Calculated properties

Hf<sub>2</sub>TiSiO<sub>8</sub> in No. 35 by r2SCAN -> computed smallest direct gap 2.546 eV
Cd3HgS4 in Amm2, +1.5% biaxial strain in the (010) plane by mBJ -> median energy of the optical transitions 6.776 eV
Na<sub>2</sub>LiNiH<sub>6</sub> in No. 225, at 6 GPa by PBEsol+DMFT -> largest lasting moment of a d shell in the paramagnet 0.125 μB, largest instantaneous moment of a d shell 0.999 μB, mass enhancement of the quasiparticles 1.147
NbVB<sub>6</sub> in No. 8 by TPSS -> density of states within about 0.2 eV of the Fermi level 0.145 states/eV per atom
Sc2CoAl4Ge2 in I4/mmm, -1.2% biaxial strain in the (100) plane by PET-OMat-S (machine-learned potential) -> energy relative to the unstrained cell 3.278 meV/atom, mean in-plane stress, positive in tension -2.620 GPa
CsGeTaS5 in P-1, at 3 GPa by PBEsol (remark: doubtful) -> mean electron effective mass 0.26 m_e
1T-molybdenum disulfide, at 2 GPa by HSE06+D3(BJ) -> density of states within about 0.2 eV of the Fermi level 0.283 states/eV per atom, mean Fermi velocity 5.439 10⁵ m/s
PtIn<sub>7</sub> in No. 225 by PBEsol -> formation energy 0.0 eV/atom
wurtzite BeO in P63mc, -1.2% uniaxial strain along [1-100] by MS1 -> mean electron effective mass 0.59 m_e
As<sub>8</sub>Te<sub>3</sub> in No. 166, -1.5% biaxial strain in the (0001) plane by r2SCAN+D3(BJ) -> volume 24 Å³/atom
SrLa2ZrO6 in R-3 by HSE06 -> computed smallest direct gap 5.780 eV
AuNiS2 in P2/c by r2SCAN -> elastic Debye temperature 271.3 K
ScMn<sub>3</sub>S<sub>4</sub> in No. 166 by optPBE-vdW -> density of states within about 0.4 eV of the Fermi level 0.491 states/eV per atom, largest spin moment on one atom 4.047 μB
CoPtAs in No. 129 by PBEsol (remark: without LO-TO splitting) -> highest zone-center phonon frequency 312 cm-1
RuCu<sub>5</sub> in No. 123 by r2SCAN+SOC -> volume 12 Å³/atom
Mg<sub>2</sub>Sn<sub>3</sub>ZnO<sub>6</sub> in No. 6 by rev-vdW-DF2 -> computed smallest direct gap 1.648 eV
NiGe4 in P3121, +2% biaxial strain in the (0001) plane, other dimensions held by WC -> density of states within about 0.4 eV of the Fermi level 0.392 states/eV per atom
epsilon-iron monosilicide, at 8 GPa by r2SCAN -> lattice constant a 4.360 Å, density 6.726 g/cm³, mean distance to the nearest neighbour 2.239 Å, shortest distance from Fe to its first shell of neighbours 2.239 Å, longest distance from Fe to its first shell of neighbours 2.675 Å, change in volume -2.997 %; vs measured: FeSi (cubic, P213) at ambient pressure: a = 4.489 Å, density = 6.1 g/cm³ (298 K)
Cu<sub>2</sub>ZnGeSTe<sub>3</sub> in No. 8, -2.4% biaxial strain in the (001) plane by HSE06 (remark: doubtful) -> computed smallest direct gap 0.672 eV
CuCNO in P63mc by RPA@r2SCAN -> formation energy -0.1 eV/atom
Sc4PbAsTe2 in P2/m by PET-OMat-S (machine-learned potential) (remark: without LO-TO splitting) -> highest zone-center phonon frequency 224 cm-1
Sr<sub>2</sub>TaNO<sub>3</sub> in No. 71, +3% biaxial strain in the (001) plane by r2SCAN -> volume 15 Å³/atom
Co<sub>3</sub>Ni<sub>3</sub>GeSi<sub>5</sub> in No. 25, -1.5% biaxial strain in the (001) plane, other dimensions held by PBEsol -> density of states within about 0.4 eV of the Fermi level 0.406 states/eV per atom, spin polarisation near the Fermi level -18.11 %, largest spin moment on one atom 0.461 μB, energy relative to the unstrained cell 7.482 meV/atom, mean in-plane stress, positive in tension -7.243 GPa
tetragonal Li2MgSiTe4 in #82, in the Li2MgGeTe4 lattice by LDA+SOC -> computed smallest direct gap 1.630 eV
SrCu2O3 in Pmmn, +0.8% biaxial strain in the (010) plane by PBEsol+DMFT -> largest lasting moment of a d shell in the paramagnet 0.791 μB, largest instantaneous moment of a d shell 0.919 μB
Mn4FePtNi4 in P4/m by PET-OMat-S (machine-learned potential) -> lowest optical phonon at the zone centre (negative if imaginary) 80.31 cm⁻¹
CaPtGe<sub>2</sub> in No. 166 by LDA (remark: doubtful: it includes the strain energy of another functional's geometry) -> formation energy -0.7 eV/atom
TaGeNi<sub>12</sub>Ga<sub>2</sub> in No. 139, -4.5% biaxial strain in the (001) plane by r2SCAN -> strain normal to the (001) plane 5.644 %
Hf<sub>3</sub>NbCN<sub>2</sub> in No. 44 by SOGGA11 -> formation energy -1.3 eV/atom
SiH<sub>4</sub> (silane) in No. 217, -0.8% biaxial strain in the (111) plane by r2SCAN+rVV10 (remark: doubtful) -> mean electron effective mass 0.84 m_e
Sr<sub>2</sub>MgS<sub>3</sub> in No. 164 by TASK -> computed band gap 3.9 eV
GeGaF<sub>5</sub> in No. 15 by r2SCAN -> onset of strong absorption (10 per μm) 4.860 eV, reflectance at 589 nm 5.947 %, refractive index at 589 nm 1.645, extinction coefficient at 589 nm 0.000, refractive index at 193 nm 1.611, extinction coefficient at 193 nm 0.291